Simulation summary

## wurtzite gallium nitride in P6_3mc, iron interstitial (Fe_i), charge +1, spin 3/2, about C3v symmetry, nucleus: N with 4 Ga at 1.94 to 2.09 Å and 1 Fe at 2.11 Å, 2.11 Å from the atom with the most spin, mean of 3 alike
DFT-HSE06 results
isotropic ¹⁴N hyperfine coupling a: 3.93 MHz
axial ¹⁴N hyperfine coupling b (A∥ = a + 2b): 0.42 MHz
quadrupole coupling eQVzz/h of ¹⁴N: 0.43 MHz
field-gradient asymmetry η: 0.53
net spin on the atom (in its Voronoi cell): 0.030 electrons
net s spin on the atom (in its PAW sphere): 0.004 electrons

## substrate-free Hf0.5Zr0.5O2 film with a thickness of 4 cation layers, cut parallel to the (100) plane of the polar Pca21 crystal, bare faces, alternately stacked Hf and Zr planes, polar direction parallel to c
LDA on r2SCAN+rVV10 geometries results
remark: not checked against measurements; it may have no barrier to the lower form; only metastable
surface energy (mean of both faces): 1.79 J/m2
energy relative to the bulk monoclinic (P21/c) phase: 755.6 meV per cation
vacuum level at the polarization's positive face minus that at its negative face: -0.05 eV

## Si–Si scission by HF2⁻(aq) at Si(OH)-Si in the Si(100) cluster model (dimer backbond, H-terminated Si9 cage), extra explicit waters: 3, etchant: 1 M, mechanism: associative
ωB97M-V/SMD//B3LYP-D4 results
remark: this method missed its lab check; the change with temperature is unreliable
Gibbs energy barrier at 80 °C (largest rise from the reactants or any minimum reached first): 67.6 kJ/mol
log10 of the Eyring rate per bond in s⁻¹ (80 °C, 1 mol/L of etchant): 2.9

## 4H-silicon carbide, carbon-site lead (PbC), 4H structure, h site of the C sublattice, charge-neutral defect
DFT-r2SCAN results
distance from Pb to Si (the 3 nearest Si): 2.30 Å
stretching force constant between Pb and Si (the 3 nearest Si): 17.7 eV/Å²
distance from Pb to Si (the 4th nearest Si): 2.31 Å
stretching force constant between Pb and Si (the 4th nearest Si): 16.4 eV/Å²

## Si(001)-(2×1) surface covered with adsorbed chlorine, band of the symmetric Si-Cl stretch of Cl bonded to Si (mixed with the Ge-Si stretch of Si bonded to three Cl and Ge; skeletal bend at Si bonded to three Cl and Ge; one mode per cell) at the reacting site after the step SiCl2(g) + Cl* → SiCl3* (at a surface Ge atom next to Si), cell area 2.4 nm²
DFT-PBEsol results
remark: the product may have lower forms
mean length of the stretching bonds: 2.043 Å

## InGaZnO4 in the amorphous state, O atom (bonded to 1 In and 2 Ga; 3.17 Å from the defect) at an O vacancy holding one H (charge +1; as H on metal; the missing O was bonded to 3 In and 1 Ga; nearest metals In at 1.9 Å, In at 2.1 Å, Ga at 2.4 Å, In at 2.4 Å and Ga at 3.3 Å)
DFT-r2SCAN results
remark: such values missed their lab check; a learned potential made the glass; includes a lasting rearrangement of the glass
quadrupole coupling C_Q of ¹⁷O: 4.97 MHz
field-gradient asymmetry η: 0.03

## CH3C(O)CHC(CH2)O adsorbed on the Si-precovered (15.4 nm⁻²), Co/Si-terminated (100) surface of CoSi, surface cell area 1.17 nm²
rev-vdW-DF2 results
remark: this method missed its lab check on clean surfaces; the surface itself rearranges; an adsorbed state may be short-lived
formation energy (against CH4(g), H2O(g) and H2(g)): 3.92 eV
change in adsorption energy from the clean surface (positive if weaker): -0.01 eV

## gaseous RhH(MeCp)(OH)
ωB97X-D3(BJ) results
dipole moment: 3.79 D